DFT (PBEsol) predicts that the (001) surface plane of cotunnite-type ZrO$_2$ (12.9 Å thick film) has a γ$_{surf}$ of 1.23 J m⁻². Experiment gives ZrO2 (phase not stated) a mean surface energy of 0.6 J/m².

DFT (PBEsol) gives a neutral Cs-on-Rb antisite in CsRbSnCl6 (space group F-43m) (36-atom cell) a mean radial shift ⟨Δr⟩ of the defect's first neighbours (negative if inward) of 0.032 Å and a maximum host-atom displacement of 0.034 Å.

DFT (PBEsol) predicts that tantalum incorporated on the niobium sublattice (Ta$_{\mathrm{Nb}}$) in NbSiC$_2$ (space group P3m1) (1/9 substitution) has an electronic density of states near the Fermi level (within about 0.4 eV) of 0.447 states/eV per atom.

PBE0@PBE gives the (100) surface plane of ordered Mg$_{0.5}$Zn$_{0.5}$F$_2$ (space group Cmmm) (13.4 Å thick film) an electron affinity (EA) of 3.85 eV.